PBEsol gives AgLiS (Pnma) a formation energy of -0.62 eV/atom.
PBEsol gives BaSnF4 (P21) (remark: doubtful: it includes the strain energy of another functional's geometry) a formation energy of -3.06 eV/atom.